interstitial H at the metastable form of the coincidence interface of Al-terminated θ-CuAl2(001) with N-terminated WC-type TaN(0001) (one solute atom per 1.08 nm², matched at 3:15 surface cells, rotated by 15°, TaN strained by 0.1% and -3.7%) was studied in r²SCAN (remark: not checked against measurements; an idealized interface, with no sites tried inside the TaN; the clean interface may be only metastable; a lower structure may exist; the fracture surfaces are metastable; the conductor would break within itself first), where its bulk-to-free-surface segregation energy of an interstitial solute, bulk CuAl$_{2}$ to CuAl$_{2}$ fracture surface (negative ⇒ segregation favoured) equals -0.58 eV.